1. an O vacancy with added H near the interface of amorphous SiO2 on amorphous InGaZnO4, 6.4 Å into the amorphous InGaZnO4 from interface 1: HSE06 (remark: one site in one model; a nearby site is lower; a lower state of another sort isn't counted; a lower structure may be missing; the passivant doesn't stay bonded at the defect; includes a wider rearrangement of the stack; an unsure charge correction; not checked against measurements) passivation energy with respect to molecular H₂ for E_F at midgap of amorphous InGaZnO₄ (exothermic < 0) -2.75 eV
2. near-interfacial Si DB (three back bonds to C) with added H in a stack of SiO₂ on (11̄00)-face 4H-SiC, 0.3 Å into the 4H-SiC from interface 1: HSE06 (remark: one site in one model; a lower structure may be missing; this method missed its lab check) energy of the passivation reaction with atoms taken from or returned to H₂ molecules, for a Fermi level in the middle of the 4H-SiC band gap (negative when exothermic) -1.58 eV